Calculated properties

[r2SCAN] monoclinic Ga₄Ag₂Mg₃ [C2/m]: plasma energy = 5.20 eV, root mean square (RMS) electron velocity on the Fermi surface = 8.24 ×10⁵ m/s, product of resistivity and mean free path = 16.1 ×10⁻¹⁶ Ω m², minimum plasma energy ħω_p = 4.37 eV, largest principal value of ωp = 5.80 eV, resistivity scaling figure of merit ρλ for the best axis = 13.5 ×10⁻¹⁶ Ω m²
[r2SCAN] orthorhombic AuNb₄C₂ [Cmcm]: plasma energy = 2.80 eV, root mean square (RMS) electron velocity on the Fermi surface = 3.28 ×10⁵ m/s, product of resistivity and mean free path = 22.2 ×10⁻¹⁶ Ω m², minimum plasma energy ħω_p = 1.93 eV, largest principal value of ωp = 3.23 eV, resistivity scaling figure of merit ρλ for the best axis = 16.5 ×10⁻¹⁶ Ω m²
[r2SCAN] Gd6Mg23C [Fm-3m]: plasma energy = 1.77 eV, root mean square (RMS) electron velocity on the Fermi surface = 2.37 ×10⁵ m/s, product of resistivity and mean free path = 41.4 ×10⁻¹⁶ Ω m²
[r2SCAN] orthorhombic SnSr₂Ge₂ [Cmmm]: plasma energy = 4.01 eV, root mean square (RMS) electron velocity on the Fermi surface = 7.74 ×10⁵ m/s, product of resistivity and mean free path = 25.1 ×10⁻¹⁶ Ω m², minimum plasma energy ħω_p = 3.50 eV, largest principal value of ωp = 4.52 eV, resistivity scaling figure of merit ρλ for the best axis = 20.4 ×10⁻¹⁶ Ω m²
[r²SCAN+rVV10] orthorhombic SrSb₂ [Cmm2]: plasma energy = 2.06 eV, root mean square (RMS) electron velocity on the Fermi surface = 4.94 ×10⁵ m/s, product of resistivity and mean free path = 59.2 ×10⁻¹⁶ Ω m², minimum plasma energy ħω_p = 1.99 eV, largest principal value of ωp = 2.11 eV, resistivity scaling figure of merit ρλ for the best axis = 56.2 ×10⁻¹⁶ Ω m²
[r2SCAN] orthorhombic RuV₂B₂ [Cmmm]: plasma energy = 5.10 eV, root mean square (RMS) electron velocity on the Fermi surface = 4.04 ×10⁵ m/s, product of resistivity and mean free path = 8.21 ×10⁻¹⁶ Ω m², minimum plasma energy ħω_p = 4.52 eV, largest principal value of ωp = 5.58 eV, resistivity scaling figure of merit ρλ for the best axis = 6.77 ×10⁻¹⁶ Ω m²
[r2SCAN] SrMg3Pd2 [P6/mmm]: plasma energy = 5.45 eV, root mean square (RMS) electron velocity on the Fermi surface = 7.87 ×10⁵ m/s, product of resistivity and mean free path = 13.9 ×10⁻¹⁶ Ω m², minimum plasma energy ħω_p = 4.68 eV, largest principal value of ωp = 6.73 eV, resistivity scaling figure of merit ρλ for the best axis = 10.3 ×10⁻¹⁶ Ω m²
[r2SCAN] tetragonal Cu₂ScLa [P4/mmm]: plasma energy = 4.91 eV, root mean square (RMS) electron velocity on the Fermi surface = 4.97 ×10⁵ m/s, product of resistivity and mean free path = 10.6 ×10⁻¹⁶ Ω m², minimum plasma energy ħω_p = 4.28 eV, largest principal value of ωp = 5.20 eV, resistivity scaling figure of merit ρλ for the best axis = 9.59 ×10⁻¹⁶ Ω m²
[r2SCAN] cubic Al₆Ni₂Y₃ [Im-3m]: plasma energy = 2.22 eV, root mean square (RMS) electron velocity on the Fermi surface = 3.76 ×10⁵ m/s, product of resistivity and mean free path = 39.5 ×10⁻¹⁶ Ω m²
[r²SCAN+rVV10] orthorhombic Ba₂GeSbTe₅ [Cmc2₁]: plasma energy = 1.67 eV, root mean square (RMS) electron velocity on the Fermi surface = 7.00 ×10⁵ m/s, product of resistivity and mean free path = 126 ×10⁻¹⁶ Ω m², minimum plasma energy ħω_p = 0.23 eV, largest principal value of ωp = 2.85 eV, resistivity scaling figure of merit ρλ for the best axis = 43.5 ×10⁻¹⁶ Ω m²
[r2SCAN] monoclinic GaPd₂Sc₂ [C2/c]: plasma energy = 2.53 eV, root mean square (RMS) electron velocity on the Fermi surface = 2.70 ×10⁵ m/s, product of resistivity and mean free path = 22.9 ×10⁻¹⁶ Ω m², minimum plasma energy ħω_p = 2.27 eV, largest principal value of ωp = 2.80 eV, resistivity scaling figure of merit ρλ for the best axis = 20.6 ×10⁻¹⁶ Ω m²
[r2SCAN] TaPd15Sn4 [P4/mmm]: plasma energy = 1.99 eV, root mean square (RMS) electron velocity on the Fermi surface = 4.30 ×10⁵ m/s, product of resistivity and mean free path = 55.6 ×10⁻¹⁶ Ω m², minimum plasma energy ħω_p = 1.32 eV, largest principal value of ωp = 2.25 eV, resistivity scaling figure of merit ρλ for the best axis = 43.2 ×10⁻¹⁶ Ω m²
[r2SCAN] orthorhombic Ga₂Pd₅La [Immm]: plasma energy = 4.17 eV, root mean square (RMS) electron velocity on the Fermi surface = 5.14 ×10⁵ m/s, product of resistivity and mean free path = 15.6 ×10⁻¹⁶ Ω m², minimum plasma energy ħω_p = 3.46 eV, largest principal value of ωp = 4.92 eV, resistivity scaling figure of merit ρλ for the best axis = 12.5 ×10⁻¹⁶ Ω m²
[r2SCAN] tetragonal Pd₆CrNb [P4/mmm]: plasma energy = 3.01 eV, root mean square (RMS) electron velocity on the Fermi surface = 3.69 ×10⁵ m/s, product of resistivity and mean free path = 21.7 ×10⁻¹⁶ Ω m², minimum plasma energy ħω_p = 2.14 eV, largest principal value of ωp = 3.36 eV, resistivity scaling figure of merit ρλ for the best axis = 16.7 ×10⁻¹⁶ Ω m²
[r2SCAN] rhombohedral ZnRhZr₆ [R-3]: plasma energy = 3.17 eV, root mean square (RMS) electron velocity on the Fermi surface = 2.69 ×10⁵ m/s, product of resistivity and mean free path = 14.4 ×10⁻¹⁶ Ω m², minimum plasma energy ħω_p = 3.17 eV, largest principal value of ωp = 3.18 eV, resistivity scaling figure of merit ρλ for the best axis = 14.4 ×10⁻¹⁶ Ω m²
[r²SCAN+rVV10] monoclinic La₈CN₃ [C2/m]: plasma energy = 2.58 eV, root mean square (RMS) electron velocity on the Fermi surface = 3.83 ×10⁵ m/s, product of resistivity and mean free path = 30.4 ×10⁻¹⁶ Ω m², minimum plasma energy ħω_p = 1.97 eV, largest principal value of ωp = 2.91 eV, resistivity scaling figure of merit ρλ for the best axis = 25.0 ×10⁻¹⁶ Ω m²
[r2SCAN] tetragonal Al₈Cu₄Tb [I4/mmm]: plasma energy = 4.44 eV, root mean square (RMS) electron velocity on the Fermi surface = 6.80 ×10⁵ m/s, product of resistivity and mean free path = 17.7 ×10⁻¹⁶ Ω m², minimum plasma energy ħω_p = 4.38 eV, largest principal value of ωp = 4.57 eV, resistivity scaling figure of merit ρλ for the best axis = 16.6 ×10⁻¹⁶ Ω m²
[r²SCAN+rVV10] monoclinic Sn₆SbSe₃S₂ [C2/m]: plasma energy = 3.14 eV, root mean square (RMS) electron velocity on the Fermi surface = 6.03 ×10⁵ m/s, product of resistivity and mean free path = 32.6 ×10⁻¹⁶ Ω m², minimum plasma energy ħω_p = 2.62 eV, largest principal value of ωp = 3.98 eV, resistivity scaling figure of merit ρλ for the best axis = 22.1 ×10⁻¹⁶ Ω m²
[r²SCAN+rVV10] cubic BiAs [Fm-3m]: plasma energy = 1.04 eV, root mean square (RMS) electron velocity on the Fermi surface = 5.73 ×10⁵ m/s, product of resistivity and mean free path = 298 ×10⁻¹⁶ Ω m²
[r2SCAN] monoclinic ZnNi₂ [C2/m]: plasma energy = 4.82 eV, root mean square (RMS) electron velocity on the Fermi surface = 4.19 ×10⁵ m/s, product of resistivity and mean free path = 10.9 ×10⁻¹⁶ Ω m², minimum plasma energy ħω_p = 4.31 eV, largest principal value of ωp = 5.33 eV, resistivity scaling figure of merit ρλ for the best axis = 10.3 ×10⁻¹⁶ Ω m²
[r2SCAN] orthorhombic In₂ZnCa [Cmcm]: plasma energy = 4.53 eV, root mean square (RMS) electron velocity on the Fermi surface = 7.60 ×10⁵ m/s, product of resistivity and mean free path = 19.2 ×10⁻¹⁶ Ω m², minimum plasma energy ħω_p = 4.45 eV, largest principal value of ωp = 4.68 eV, resistivity scaling figure of merit ρλ for the best axis = 17.7 ×10⁻¹⁶ Ω m²
[r2SCAN] monoclinic Ir₂ScY₂ [C2/m]: plasma energy = 2.12 eV, root mean square (RMS) electron velocity on the Fermi surface = 2.79 ×10⁵ m/s, product of resistivity and mean free path = 33.8 ×10⁻¹⁶ Ω m², minimum plasma energy ħω_p = 1.67 eV, largest principal value of ωp = 2.44 eV, resistivity scaling figure of merit ρλ for the best axis = 28.3 ×10⁻¹⁶ Ω m²
[r2SCAN] La2MgIr2Al [Ibam]: plasma energy = 3.49 eV, root mean square (RMS) electron velocity on the Fermi surface = 4.10 ×10⁵ m/s, product of resistivity and mean free path = 17.6 ×10⁻¹⁶ Ω m², minimum plasma energy ħω_p = 2.00 eV, largest principal value of ωp = 4.10 eV, resistivity scaling figure of merit ρλ for the best axis = 12.9 ×10⁻¹⁶ Ω m²
[r2SCAN] tetragonal GaZn₂Rh₅Y₂ [P4/mbm]: plasma energy = 3.92 eV, root mean square (RMS) electron velocity on the Fermi surface = 4.19 ×10⁵ m/s, product of resistivity and mean free path = 14.4 ×10⁻¹⁶ Ω m², minimum plasma energy ħω_p = 3.12 eV, largest principal value of ωp = 5.15 eV, resistivity scaling figure of merit ρλ for the best axis = 8.21 ×10⁻¹⁶ Ω m²